Calculated properties

formula & symmetry & system & method & remark & result & measured \\
\hline
Ga4PAsSb2 & Pmm2 & +0.75% uniaxial strain along [010] & GGA-PBEsol & without LO-TO splitting & top zone-centre optical mode 318 cm-1 & - \\
L12 Ni₃Mn & - & +2% [001] uniaxial strain, lateral dimensions fixed & r²SCAN & - & average DOS within approximately ±0.2 eV of the Fermi level 0.494 states/eV per atom; average Fermi velocity 4.638 10⁵ m/s; spin polarization near the Fermi level -28.75 %; max. atomic spin moment ms 3.651 μ_B; E(ε) − E(0) 3.721 meV atom⁻¹; σ_uniaxial (tensile > 0) 5.180 GPa & unstrained Ni3Mn (Pm-3m): ordered moment = 3.15 μB (for Mn, atomically ordered alloy, approximate value) \\
MgPbZnSe3 & P3m1 & - & GGA-PBEsol & - & directionally averaged hole effective mass (harmonic mean) 0.594 mₑ & - \\
L10 IrTa & - & - & r²SCAN & - & in-plane ρλ product 6.316 10⁻¹⁶ Ω m²; out-of-plane (c-axis) ρλ product 6.839 10⁻¹⁶ Ω m² & - \\
NbNi2 & Immm & +1.2% biaxial strain in the (001) plane & r²SCAN+rVV10 & - & average DOS within approximately ±0.2 eV of the Fermi level 0.687 states/eV per atom; average Fermi velocity 3.850 10⁵ m/s; E(ε) − E(0) 3.973 meV atom⁻¹; mean biaxial stress (tension positive) 4.194 GPa & - \\
ordered CdSiP₀.₅Sb₁.₅ & C2, No. 5 & - & SG4 & - & isotropic shear modulus μ (Hill approximation) 25.10 GPa; polycrystalline Young's modulus (Hill) 65.85 GPa; highest phonon frequency at q = 0 for the cell used in the calculation 440.3 cm-1; νH 0.312; longitudinal sound speed in the polycrystalline material 4.207 km s⁻¹; transverse acoustic velocity vT in polycrystalline form 2.201 km s⁻¹ & - \\
MgY2Au & P4/mmm & - & GGA-PBEsol & - & direction-averaged ρλ 15.08 10⁻¹⁶ Ω m²; in-plane ρλ product 13.87 10⁻¹⁶ Ω m²; out-of-plane (c-axis) ρλ product 18.25 10⁻¹⁶ Ω m²; νH 0.293; longitudinal sound speed in the polycrystalline material 3.760 km s⁻¹; transverse acoustic velocity vT in polycrystalline form 2.033 km s⁻¹ & - \\
Ti2AlC & R-3m & - & PET-OMat-S (machine-learned potential) & - & ΔHf -0.70 eV per atom & - \\